Calculated properties

1. Ca2Ir3PdSn4 (P-4m2): DFT (r2SCAN) mean Ca Bader volume 14.6 Å3, mean Ir Bader volume 27.8 Å3, mean Pd Bader volume 21.6 Å3, mean Sn Bader volume 20.7 Å3
2. Mg2TeS (R3m): r2SCAN+rVV10 mean Mg Bader volume 7.0 Å3, mean Te Bader volume 53.3 Å3, mean S Bader volume 43.0 Å3
3. Ga2ZnAg5 (Immm): DFT (r2SCAN) mean Ag Bader volume 18.4 Å3, mean Zn Bader volume 13.2 Å3, mean Ga Bader volume 16.1 Å3
4. CoMnAs2 (Pnnm): DFT (r2SCAN) mean Mn Bader volume 10.7 Å3, mean Co Bader volume 11.6 Å3, mean As Bader volume 19.9 Å3
5. Fe3Rh12Al (P4/mmm): DFT (r2SCAN) mean Fe Bader volume 9.9 Å3, mean Rh Bader volume 15.1 Å3, mean Al Bader volume 5.3 Å3
6. NiSi64 (P-43m): DFT (r2SCAN) mean Ni Bader volume 12.7 Å3, mean Si Bader volume 20.0 Å3
7. NdPS (Pnma): DFT (r2SCAN) mean Nd Bader volume 18.3 Å3, mean P Bader volume 22.2 Å3, mean S Bader volume 25.7 Å3
8. Bi2RhCa3 (Pnma): r2SCAN+rVV10 mean Ca Bader volume 15.7 Å3, mean Rh Bader volume 28.9 Å3, mean Bi Bader volume 47.2 Å3
9. Re4Hf9Si (P6_3/mmc): DFT (r2SCAN) mean Hf Bader volume 17.3 Å3, mean Re Bader volume 23.1 Å3, mean Si Bader volume 25.0 Å3
10. Rh4FeMn3 (Pmmm): DFT (r2SCAN) mean Mn Bader volume 10.4 Å3, mean Fe Bader volume 10.5 Å3, mean Rh Bader volume 17.4 Å3
11. CaPtGeSi (Cmcm): DFT (r2SCAN) mean Ca Bader volume 13.7 Å3, mean Pt Bader volume 26.5 Å3, mean Ge Bader volume 25.4 Å3, mean Si Bader volume 11.9 Å3
12. RaTe2 (I4/mcm): r2SCAN+rVV10 mean Ra Bader volume 33.1 Å3, mean Te Bader volume 45.4 Å3